Compound, Symmetry, Method, ρ_calc [g/cc]
Hf2SiP3, "P-4m2, tetragonal", DFT-r2SCAN, 8.07